DFT results

Cr₂F₆Li (space group P1) | r2SCAN+U | ρ: 3.52 g/cm³
H₆K₂NaRe (space group Fm3̄m) | r2SCAN+rVV10 | net magnetic moment μ: 0.0 μ_B/atom